{"formula": "CsRbIBr", "sg": "#44", "xc": "HSE06 hybrid DFT", "remark": "doubtful: it includes the strain energy of another functional's geometry", "formation energy referenced to the P-6m2 phases of CsRbBr2 and CsRbI2 [meV atom⁻¹]": 9.139}